DFT results

compound; symmetry; case; method; remark; result
non-crystalline SiO2 with 4.1 surface OH groups per square nanometer; -; "bis(cyclopentadienyl)dimethylhafnium adsorbed on a full inhibitor layer of butylphosphonic acid (bound by BuPO3H2 + OH* → PC4H10O3* + H2O; 3.4 per nm²), less one molecule per cell,, 1.45 nm² cell"; ωB97M-V//r2SCAN+rVV10; "not checked against measurements; one patch of a glass that a learned potential made; the slab has a lower form"; molecular adsorption energy (negative if bound) -0.93 eV
4H-SiC; P63mc; interstitial Ag, net spin 1 μB at charge 0 and 0 μB at charge -1, in a metastable form at charge 0; HISS; "one charge is never the lowest (negative U); such values missed their lab check"; "vertical emission energy if radiative (electron capture at charge 0) 0.78 eV; vertical photoionization energy (electron release from charge -1) 1.73 eV; vertical emission energy if radiative (hole capture at charge -1) 1.95 eV; vertical photoionization energy (hole release from charge 0) 2.90 eV"
clean (110)-oriented RuAl surface; -; N atom (bonded to H, and to Al and 2 Ru of the surface) of intact adsorbed NH, coverage 1.00 per nm²; RPBE ΔSCF on r2SCAN+rVV10 geometries; its lab check passed, but had no case like this; core-level N 1s binding energy (from the Fermi level, calibrated to one measured line) 397.20 eV
amorphous InGaZnO4; -; In atom (bonded to 5 O at 2.07 to 2.18 Å), defect-free, quenched sample 2; r2SCAN; "such values missed their lab check, which had only other elements; a learned potential made the glass"; "quadrupole coupling C_Q of ¹¹⁵In -160 MHz; field-gradient asymmetry η 0.84"
amorphous In-Ga-Zn-O (In:Ga:Zn = 1:2:1); -; "O atom (bonded to 1 In and 2 Ga; 1.79 Å from the defect) at an O vacancy (charge +2; the missing O was bonded to 1 In and 2 Ga; nearest metals In at 1.8 Å, Ga at 1.9 Å, Ga at 2.2 Å, Ga at 3.5 Å and Zn at 3.7 Å)"; LAK on r2SCAN geometries; "such values missed their lab check; a learned potential made the glass; includes a lasting rearrangement of the glass"; quadrupole coupling C_Q of ¹⁷O 5.22 MHz
single Mo atom on freestanding pristine monolayer GaSe; -; -; RPBE on r2SCAN+rVV10 geometries; "the same calculation in r2SCAN+rVV10 missed its lab check; the top is a crossing of two electronic states"; energy relative to the free atom (at the transition state for passing through) 0.05 eV
amorphous In-Ga-Zn-O (In:Ga:Zn = 1:3:6); -; "Zn atom (neighbours O at 1.90, 1.92 and 2.01 Å; nearest metal Ga at 2.83 Å; 2.14 Å from the defect) at an O vacancy (charge +1; the missing O was bonded to 1 Ga and 3 Zn; nearest metals Ga at 1.8 Å, Zn at 1.9 Å, Zn at 2.1 Å, Zn at 2.6 Å and Zn at 3.3 Å)"; HSE06 on r2SCAN geometries; "a learned potential made the glass; this form is never the stable one in HSE06"; "net s spin on the atom (in its PAW sphere) 0.008 electrons; net p spin on the atom (in its PAW sphere) 0.020 electrons; net d spin on the atom (in its PAW sphere) 0.012 electrons"
single SnSe sheet adopting the SnS crystal structure; -; at +4% biaxial strain, uniform polarization reversal at fixed lattice, s is the path length over all atoms; r2SCAN+rVV10; not checked against measurements; "polar displacement of the metals along the armchair axis at s = 0.2 Å 0.41 Å; polar displacement of the metals along the armchair axis at s = 0.4 Å 0.29 Å; polar displacement of the metals along the armchair axis at s = 0.62 Å 0.14 Å; polar displacement of the metals along the armchair axis at s = 0.78 Å 0.05 Å; polar displacement of the metals along the armchair axis at s = 0.97 Å 0.00 Å"
Zr(NMe2)4 adsorbed on fluorinated monoclinic ZrO2(-111), with 18.0 F per nm²; -; coverage 0.75 per nm², intact; HSE06-D3//r2SCAN+rVV10; "not checked against measurements; the surface is metastable, as it has a lower form; a bond of the surface opens"; adsorption energy (negative if bound) -2.66 eV
Rh (metallic rhodium); No. 225; freestanding 1.21-nm-diameter nanowire oriented along the [100] direction, 32 atoms per repeat; r2SCAN; "this method missed its lab check on elements' work functions; magnetic here, unlike the bulk, perhaps spuriously"; work function 4.49 eV
reaction Cu(dmap)2* → Cu(dmap)* + dmap* on Al-terminated θ-CuAl2(001); -; dmap: 1-dimethylamino-2-propoxide; rev-vdW-DF2; the saddle has no imaginary mode on a rigid slab; "Cu-O distance in the transition state (breaking bond) 2.76 Å; net Bader charge on the adsorbate in the transition state -2.56 e; zero-point correction to the forward barrier -0.01 eV"
amorphous Si3N4 film surface with NH2 and NH site densities of 4.3 and 4.3 nm⁻², respectively; -; reaction N-H* + SiH3Me → N-SiH2Me* + H2 (SiH3Me = methylsilane), 1.16 nm² cell; r2SCAN+rVV10; "this method missed its lab check on barriers; its edge-sharing tetrahedra may be unusually reactive; one patch of a glass that a learned potential made; the slab has a lower form"; "activation barrier (from the adsorbed state) 1.42 eV; transition-state energy (relative to the separated reactants) 1.02 eV"
amorphous indium-zinc oxide (1:3 In:Zn); -; "Zn atom (bonded to 4 O; 3.50 Å from the defect) at an O vacancy holding one H (charge +1; as H on metal; the missing O was bonded to 1 In and 3 Zn; nearest metals In at 1.9 Å, Zn at 2.0 Å, Zn at 2.0 Å, Zn at 2.3 Å and Zn at 3.4 Å)"; LAK on r2SCAN geometries; "such values missed their lab check; a learned potential made the glass; includes a lasting rearrangement of the glass; the sign means little, as η is near 1"; quadrupole coupling C_Q of ⁶⁷Zn 10.1 MHz
[SnF3(OH)3]²⁻ + HF ⇌ [SnF4(OH)2]²⁻ + H2O in water; -; -; ωB97M-V/SMD//B3LYP-D4 with no outer waters; not checked against measurements, and ωB97M-V/SMD's mean absolute error on binding constants is 8.1 log units; "log10 of the equilibrium constant at 25 °C 9.4; standard Gibbs energy of reaction at 25 °C -53.5 kJ/mol"
gaseous TiCl3(OSiMe3)⁻; -; doublet, anion of: trichloro(trimethylsiloxo)titanium; ωB97X-D3(BJ); -; zero-point energy 3.247 eV
3-atom Ni cluster on single-layer hexagonal BN; -; lowest form found, unreacted with the surface; rev-vdW-DF2; "the same calculation in r2SCAN+rVV10 missed its lab check; a cluster changed between flat and heaped in this method"; "binding energy per atom against isolated adatoms (positive if bound) 1.22 eV; energy to detach one atom as an isolated adatom 2.25 eV; energy per atom relative to the bulk metal 2.52 eV"
amorphous In-Ga-Zn-O (In:Ga:Zn = 4:2:3); -; O atom (bonded to 1 In, 1 Ga and 1 Zn at 1.83 to 2.03 Å), defect-free, quenched sample 4; HSE06 on r2SCAN geometries; "such values missed their lab check; a learned potential made the glass"; quadrupole coupling C_Q of ¹⁷O 4.29 MHz
GaP (gallium monophosphide); No. 216; Cd replacing Ga at the coherent twin interface with (111) twin plane, a rotation twin, charge -1, relative to its site in the bulk on the polar fault's lower-energy side; r2SCAN (VASP); "not checked against measurements; uncertain by about 0.005 eV from the potential step across the fault"; "site energy (1.2 Å from the fault's middle towards the anion face, in hexagonal stacking) -0.029 eV; site energy (2.0 Å from the fault's middle towards the cation face, in cubic stacking) -0.009 eV; site energy (4.3 Å from the fault's middle towards the anion face, in cubic stacking) 0.006 eV; site energy (5.1 Å from the fault's middle towards the cation face, in cubic stacking) 0.002 eV; site energy (7.5 Å from the fault's middle towards the anion face, in cubic stacking) 0.003 eV"
C; Fd-3m; interstitial F, neutral, 1 unpaired electron, 1e20 defects/cm³; r2SCAN + T-matrix and Boltzmann transport; "this method missed its lab check; leaves out scattering by the defect's spin or reorientation; rough, as an atom is too loosely held to be harmonic"; lattice thermal conductivity at 300 K (with only the defect's force-constant change, as if it had no mass) 643 W/(m K)
amorphous gallium-zinc oxide (1:5 Ga:Zn); -; "O atom (bonded to 1 Ga and 2 Zn; 1.86 Å from the defect) at interstitial H (charge +1; as a hydroxyl; nearest metals Ga at 2.3 Å, Zn at 2.6 Å, Ga at 2.7 Å, Zn at 2.9 Å and Zn at 3.1 Å)"; LAK on r2SCAN geometries; "such values missed their lab check; a learned potential made the glass; the sign means little, as η is near 1"; quadrupole coupling C_Q of ¹⁷O 3.39 MHz
pair of cubic L1_2 Al3Sc(111) leads joined through 8.1 × 10¹⁴ atoms cm⁻² of boron; -; listed from the bottom up, close-packed rows parallel, the two leads aligned; r2SCAN; "this method missed its lab check; an idealized interface; a lower structure may exist"; work of separation (at the weakest cut) 2.29 J/m²
magnesium aluminium oxide spinel; No. 227; Al-site Cu; r2SCAN; the spin is unsure; "unpaired electrons (charge +2) 0.0; unpaired electrons (charge +1) 1; unpaired electrons (charge 0) 2; unpaired electrons (charge -1) 1; unpaired electrons (charge -2) 0.0; local moment on the Cu atom (charge +1, in its PAW sphere) 0.43 μB"
gas-phase dissociative ionization e⁻ + TeCl(SMe) → Te(SMe) + Cl⁺ + 2 e⁻; -; -; ωB97M-V//ωB97X-D3(BJ); not checked against measurements; thermochemical threshold energy at 0 K 15.59 eV
amorphous gallium-zinc oxide (1:1 Ga:Zn); -; "Zn atom (bonded to 4 O; 3.90 Å from the defect) at interstitial H (charge -1; as a hydroxyl; nearest metals Zn at 2.5 Å, Ga at 2.6 Å, Zn at 2.6 Å, Zn at 2.6 Å and Zn at 2.6 Å)"; HSE06 on r2SCAN geometries; "such values missed their lab check; a learned potential made the glass; it may ionize in a larger cell; metals trap two of the electrons, and in HSE06 such forms are almost never as stable as charge +1; includes a lasting rearrangement of the glass"; quadrupole coupling C_Q of ⁶⁷Zn -31.2 MHz